Compound  Space group  System  Theory  Remark  Result
HZO (HfZrO₄)  Pc  complex formed by Hf-site Sr and Hf-site W, polar orthorhombic phase, Hf and Zr in alternate (001) planes, charge +1, spin 1/2, about C1 symmetry, nucleus: Zr with 7 O at 2.03 to 2.29 Å, 4.02 Å from the atom with the most spin  r2SCAN on HSE06 geometries  this charge is never the stable one; the isotropic part is numerically unsure by about 3 MHz; the isotropic part lacks core polarization; in a test radical the isotropic part was over 25% off the all-electron value  ⁹¹Zr Fermi contact term A_iso -14.3 MHz
attack of OH⁻ on SiF₃-OSn(OH)₃ (a cluster representing tin silicate) that breaks the Si–O bond in water  -  3 additional explicit water molecules, 1 M etchant, associative mechanism  r2SCAN-D4/SMD//B3LYP-D4  this method missed its lab check; the change with temperature is unreliable; the metal has fewer neighbors than in many solids, so may react far more easily than its film; the metal may hold too few waters; forms with a further bridge, which can be much lower, were left out  per-bond log10 TST rate (rate in s⁻¹) for 1 M etchant at T = 80 °C 8.6
zinc-blende GaP  F-43m  vanadium (V, which isn't a vacancy) on Ga's site, net spin 2 μB at charge 0 and 3 μB at charge -1  r2SCAN  -  configuration coordinate displacement ΔQ for the 0/-1 transition 1.97 amu^½ Å; largest atomic displacement between the 0 and -1 charge states 0.17 Å
amorphous 1:2:1 indium-gallium-zinc oxide  -  O atom (neighbours Ga at 1.85 Å (which has 4 O), Ga at 1.86 Å (4 O), Zn at 2.03 Å (4 O); 3.43 Å from the defect) at an O vacancy (charge 0; the missing O was bonded to 1 In, 1 Ga and 1 Zn; nearest metals In at 1.3 Å, Ga at 1.7 Å, Zn at 3.2 Å, In at 3.4 Å and Zn at 3.5 Å)  r2SCAN with half a core hole  such values missed their lab check; a learned potential made the glass; includes a lasting rearrangement of the glass  oxygen K-edge absorption threshold shift ΔE relative to the same atom in the absence of the defect 0.28 eV; E_centroid(with defect) − E_centroid(without defect) for the same atom's O K-edge absorption 0.15 eV
monoclinic HfO₂(1̄11), initially bare, with 1.5 HF per nm² added  -  recoil ejection of F from the surface, F bonded to 1 surface Hf atom and 0.07 Å lower than the highest atom, initial velocity along the outward normal, 1.31 nm² supercell, T = 0 K  r2SCAN molecular dynamics  not checked against measurements; it probably comes clear as an ion, and the cost of making it neutral is counted  recoil energy threshold 7.83 eV; recoil-threshold to frozen-atom-removal energy ratio 1.08
Co diffusion along the Σ7 (0001) twist grain boundary in hcp Ru  -  -  RPBE  the same calculation in r2SCAN missed its lab check  diffusion barrier of the Co_RuV_Ru pair along [31̄2̄0] 1.52 eV; diffusion barrier of the Co_RuV_Ru pair along [1̄54̄0] 1.52 eV
titanium nitride (TiN)  Fm3̄m  free-standing wire, 1.26 nm across and running along [111],, 96 atoms per unit cell, composition Ti₄₈N₄₈  RPBE on rescaled r2SCAN geometries  -  maximum atomic magnetic moment 0.24 μ_B; minimum local magnetic moment (negative if antiparallel to the largest) -0.03 μ_B; sum of local magnetic moments per 96-atom cell 3.24 μ_B
an As vacancy near the interface of HfO2 on In-terminated InAs(001)  -  1.9 Å into the InAs from interface 1, the upper cation-terminated (001) face of InAs against HfO2, at a site bonded to 4 In, Fermi level at the VBM of InAs, against grey As  r2SCAN  one site in one model; includes a wider rearrangement of the stack; not converged with the cell's size; not checked against measurements  E_form(q = -1) 3.15 eV; E_form(q = -3) 4.81 eV
two parallel WGe₂N₄ layers sliding from AbBcBbA BcCaCcB to AbBcBbA CaAbAaC registry  -  stacking order: bottom → top, anions: uppercase  LDA  not checked against measurements  lattice parameter fixed to that of the isolated monolayer 2.982 Å; change in electrostatic potential difference across the slab (vacuum above minus vacuum below) -248.9 mV; switchable 2D polarization (half the absolute change in out-of-plane dipole moment per unit area) 1.102 pC/m; sliding activation barrier Ea 14.29 meV per unit cell; barrier height per unit area along the sliding path 1.855 meV/Å^2; maximum interlayer shear stress 543 MPa
tungsten (W)  Im3̄m  Mn–vacancy pair moving on the W sublattice, path: the lowest for long-range travel  PBEsol  -  migration barrier 1.57 eV
Mo(C₆H₆)₂* → Mo(C₆H₆)* + C₆H₆* on CO-precovered Mo(110) (9.1 CO/nm²)  -  simulation cell of 1.75 nm² in the surface plane  optB88-vdW//rev-vdW-DF2  the same calculation in rev-vdW-DF2 missed its lab check on clean surfaces' barriers; the program warned about an electronic state; the barrier may be too high, as the path starts above the reactants' lowest state; the path may rise further; only an estimate, as no saddle converged  forward barrier Ea,fwd, referenced to the adsorbed reactant 0.94 eV
PtSSe/PtSe₂ heterobilayer (top/bottom) in AbC/AcB stacking, upper layer Se-Pt-S bottom to top  -  registry given bottom first, anions in caps, strained to a shared lattice constant a  optB86b-vdW  not checked against measurements  Δφ (electrostatic potential in vacuum, above minus below) -610.8 mV; interlayer shear frequency ωS in the rigid-layer model 18.1 cm-1; out-of-plane rigid-layer mode frequency 27.0 cm-1
amorphous oxide of In and Ga in the atomic ratio 1:1  -  O atom (bonded to 1 In and 2 Ga; 3.40 Å from the defect) at an O vacancy holding two H (charge +2; as one H on metal and a hydroxyl; the missing O was bonded to 3 Ga; nearest metals Ga at 1.9 Å, Ga at 2.0 Å, Ga at 2.4 Å, In at 3.3 Å and Ga at 3.3 Å)  r2SCAN  not checked against measurements; a learned potential made the glass; without the cell's charged background, about 0.2 eV higher per unit of positive charge; with the core hole its sign may differ  O 1s XPS binding energy shift (initial-state approximation) referenced to the mean of all O sites in the defect-free film 0.19 eV; initial-state chemical shift of the O 1s XPS binding energy from the same atom's defect-free value -0.07 eV
niobium nitride (NbN)  P6̄m2  vacancy-mediated migration of Fe, N-site substitutional–vacancy pair, vacancy also on the N site  optB86b-vdW on r2SCAN geometries  not checked against measurements  vacancy–solute binding energy, positive for attraction 1.98 eV
cubic indium oxide  -  complex formed by In-site Hf and In-site Zn, charge +1, spin 1/2, on the In site with 6 O at a mean 2.19 Å and the In site with 6 O at a mean 2.19 Å, about C1 symmetry, nucleus: Zn with 6 O at 2.06 to 2.31 Å, part of the defect, 2.08 Å from the atom with the most spin  HSE06  a lower, rearranged state exists  ⁶⁷Zn quadrupolar coupling constant CQ 9.45 MHz; quadrupole asymmetry parameter 0.79; net spin within the atom's Voronoi cell 0.011 electrons; integrated s spin density inside the atomic PAW sphere -0.013 electrons; local p-channel spin population (PAW-sphere projection) -0.007 electrons; d contribution to the site's PAW-sphere spin magnetisation 0.033 electrons
Cu_Mo at the coincidence interface of tetragonal MoSi₂(110) with elemental Ti(0001)  -  on the most compressed Mo site, 1 solute/0.71 nm², 4:9 surface cells, twisted by 0.1°, Ti strained by 2.8% and 2.5% in plane  r2SCAN  not checked against measurements; an idealized interface, with no sites tried inside the Ti  segregation energy from substitutional solution in the MoSi₂ bulk (negative when the solute is bound) -0.34 eV